Computed values

At the RPBE//r2SCAN+rVV10 level, a neutral S atom on Si's site in clean Si(001)-2x1 with its in-plane lattice constant changed by −1.5% (2.29 nm² supercell) (remark: r2SCAN+rVV10 missed its lab check; may include the trapping of the dopant's carrier) shows a segregation energy to the first (top) atomic layer from the 9th (negative = energetically favored) of -2.96 eV, an energy of the atom in the second layer relative to the ninth layer of -1.05 eV and an E$_{seg}$(9→3), inter-row site, negative = favourable of -0.16 eV.